Simulation summary

the bond-breaking step that turns adsorbed Hf(NH)I into adsorbed Hf(NH) plus iodine adatom on Hf/N-terminated HfN(100) was studied in harmonic transition-state theory on RPBE//rev-vdW-DF2 (remark: the program warned about an electronic state; close to its periodic image, so may depend on the cell's size), where its log10 of the rate constant of the forward reaction in s⁻¹ at 200 °C equals 3.9, its log10 of the rate constant of the forward reaction in s⁻¹ at 300 °C equals 5.4, its log10 of the rate constant of the forward reaction in s⁻¹ at 400 °C equals 6.5 and its log10 of the backward rate constant in site⁻¹ s⁻¹ at 300 °C and unit coverages equals 10.4. bond cleavage in NHNH* yielding NHN* + H* on ε-TaN(10-11) terminated by N atoms was studied in harmonic transition-state theory on RPBE//rev-vdW-DF2, where its log10 of the rate constant of the forward reaction in s⁻¹ at 200 °C equals 1.2, its log10 of the rate constant of the forward reaction in s⁻¹ at 300 °C equals 3.3, its log10 of the rate constant of the forward reaction in s⁻¹ at 400 °C equals 4.8, its log10 of the backward rate constant in site⁻¹ s⁻¹ at 300 °C and unit coverages equals 0.0 and its log10 of the reactive sticking coefficient at 300 °C equals 0.0. Cl atom transfer from adsorbed MoOCl$_3$ to the Si-terminated (112) surface of tetragonal MoSi$_2$, leaving MoOCl$_2$* was studied in harmonic transition-state theory on rev-vdW-DF2 (remark: this method missed its lab check on barriers; it probably has a faster way to split), where its log10 of the rate constant of the forward reaction in s⁻¹ at 200 °C equals 12.1, its log10 of the rate constant of the forward reaction in s⁻¹ at 300 °C equals 12.2, its log10 of the rate constant of the forward reaction in s⁻¹ at 400 °C equals 12.2, its log10 of the backward rate constant in site⁻¹ s⁻¹ at 300 °C and unit coverages equals 3.7 and its log10 of the reactive sticking coefficient at 300 °C equals 0.0. Within harmonic transition-state theory on rev-vdW-DF2, cleavage of CH$_2$C(CH$_2$)NCHC* into CH$_2$C(CH$_2$)N* and CHC* on δ-Ni$_2$Si(100) terminated by Ni (axis convention b < a < c) (remark: this method missed its lab check on barriers; the surface itself rearranges) is found to have a log10 of the rate constant of the forward reaction in s⁻¹ at 200 °C of -0.1, a log10 of the rate constant of the forward reaction in s⁻¹ at 300 °C of 2.3 and a log10 of the rate constant of the forward reaction in s⁻¹ at 400 °C of 4.0. Within harmonic transition-state theory on rev-vdW-DF2, the reaction Mo(CH2CHCH2)Cp(CO)2* + H* → Mo(CH2CHCH2)(CO)2* + CpH* on Mo(321) (remark: this method missed its lab check on barriers; the barrier may be far too high, as the path may not begin at the reactant's lowest pose; only an estimate, as no saddle converged) is found to have a log10 k$_{fwd}$ (s⁻¹ per site, unit coverages) at 200 °C of -19.4, a log10 k$_{fwd}$ (s⁻¹ per site, unit coverages) at 300 °C of -13.4, a log10 k$_{fwd}$ (s⁻¹ per site, unit coverages) at 400 °C of -9.3 and a log10 of the backward rate constant in site⁻¹ s⁻¹ at 300 °C and unit coverages of -16.4. the elementary step cyclo[C(CH$_2$CH$_3$)(SiI)CHCHCHCH]* ⟶ cyclo[C(CH$_2$CH$_3$)(Si)CHCHCHCH]* + I* on the Ru/Si-terminated (110) facet of RuSi in the CsCl structure was studied in harmonic transition-state theory on optB88-vdW//rev-vdW-DF2 (remark: the same calculation in rev-vdW-DF2 missed its lab check on barriers; close to its periodic image, so may depend on the cell's size; DFT didn't follow the whole path), where its log10 of the rate constant of the forward reaction in s⁻¹ at 200 °C equals 9.8, its log10 of the rate constant of the forward reaction in s⁻¹ at 300 °C equals 10.3, its log10 of the rate constant of the forward reaction in s⁻¹ at 400 °C equals 10.6 and its log10 of the backward rate constant in site⁻¹ s⁻¹ at 300 °C and unit coverages equals 9.5. Within harmonic transition-state theory on optB88-vdW//rev-vdW-DF2, N(CH$_3$)$_3$(a) → CH$_3$N(CH$_2$)CH$_3$(a) + H(a) on the Ru(0001) facet (remark: the same calculation in rev-vdW-DF2 missed its lab check on barriers) is found to have a log10 of the rate constant of the forward reaction in s⁻¹ at 200 °C of 6.2, a log10 of the rate constant of the forward reaction in s⁻¹ at 300 °C of 7.4, a log10 of the rate constant of the forward reaction in s⁻¹ at 400 °C of 8.2, a log10 of the backward rate constant in site⁻¹ s⁻¹ at 300 °C and unit coverages of 4.4 and a log10 of the reactive sticking coefficient at 300 °C of 0.0. the bond-breaking step that turns adsorbed CH$_3$NC(CH$_3$)NCH into adsorbed CH$_3$NC(CH$_3$)NC plus hydrogen adatom on Co/Si-terminated CoSi(100) was studied in harmonic transition-state theory on r²SCAN+rVV10//rev-vdW-DF2 (remark: the same calculation in rev-vdW-DF2 missed its lab check on barriers; the saddle has no imaginary mode on a rigid slab; a much lower path may exist; the slab's lower magnetic state isn't used), where its log10 of the rate constant of the forward reaction in s⁻¹ at 200 °C equals 2.3, its log10 of the rate constant of the forward reaction in s⁻¹ at 300 °C equals 4.1, its log10 of the rate constant of the forward reaction in s⁻¹ at 400 °C equals 5.5 and its log10 of the backward rate constant in site⁻¹ s⁻¹ at 300 °C and unit coverages equals 7.9. Within harmonic transition-state theory on RPBE//rev-vdW-DF2, *Mo(HF)NF$_2$ → *MoNF$_2$ + *HF on β-Mo$_2$N(001) (Mo/N-terminated) is found to have a log10 of the rate constant of the forward reaction in s⁻¹ at 200 °C of 10.8, a log10 of the rate constant of the forward reaction in s⁻¹ at 300 °C of 11.2 and a log10 of the rate constant of the forward reaction in s⁻¹ at 400 °C of 11.5. Within harmonic transition-state theory on optB88-vdW//rev-vdW-DF2, COOH_ads → CO$_2$_ads + H_ads on silicon-terminated NiSi$_2$(111) (remark: the same calculation in rev-vdW-DF2 missed its lab check on barriers) is found to have a log10 of the rate constant of the forward reaction in s⁻¹ at 200 °C of 3.8, a log10 of the rate constant of the forward reaction in s⁻¹ at 300 °C of 5.2, a log10 of the rate constant of the forward reaction in s⁻¹ at 400 °C of 6.1 and a log10 of the backward rate constant in site⁻¹ s⁻¹ at 300 °C and unit coverages of 3.3. the bond-breaking step that turns adsorbed Co(C$_2$H$_5$)Cl into adsorbed Co(C$_2$H$_4$)Cl plus hydrogen adatom on Al/Co-terminated CoAl(110) was studied in harmonic transition-state theory on rev-vdW-DF2 (remark: this method missed its lab check on barriers; the program warned about an electronic state; the barrier may be too low, as DFT didn't follow the whole path), where its log10 of the rate constant of the forward reaction in s⁻¹ at 200 °C equals 7.8, its log10 of the rate constant of the forward reaction in s⁻¹ at 300 °C equals 8.4, its log10 of the rate constant of the forward reaction in s⁻¹ at 400 °C equals 8.8 and its log10 of the backward rate constant in site⁻¹ s⁻¹ at 300 °C and unit coverages equals 3.2. Within harmonic transition-state theory on r²SCAN+rVV10//rev-vdW-DF2, WF$_4$(a) → WF$_3$(a) + F(a) on the W(110) facet (remark: the same calculation in rev-vdW-DF2 missed its lab check on barriers) is found to have a log10 of the rate constant of the forward reaction in s⁻¹ at 200 °C of 5.1, a log10 of the rate constant of the forward reaction in s⁻¹ at 300 °C of 6.5, a log10 of the rate constant of the forward reaction in s⁻¹ at 400 °C of 7.4, a log10 of the backward rate constant in site⁻¹ s⁻¹ at 300 °C and unit coverages of 4.0 and a log10 of the reactive sticking coefficient at 300 °C of 0.0.